LiAcPuO6 [P312] / HSE06 / calculated least direct gap: 2.17 eV / calculated band gap with spin-orbit coupling: 1.76 eV / calculated least direct gap with spin-orbit coupling: 1.78 eV
MgCuIn4 [I4/mcm] / r²SCAN / mean Bader charge (Mg): 1.51 e / mean Bader charge (Cu): -0.72 e / mean Bader charge (In): -0.20 e
CrH2P3O10·2H2O [P2/c] / r2SCAN+U+rVV10 / electrons per atom (filled shells, O 2p): 5.0 / band centre from the valence band top (filled shells, O 2p): -4.04 eV
Bi2Cu2HfO4Se2 [I4/mmm] / r²SCAN / nearest neighbours (Hf–O): 2.25 Å / nearest neighbours (Bi–O): 2.30 Å / nearest neighbours (Cu–Se): 2.49 Å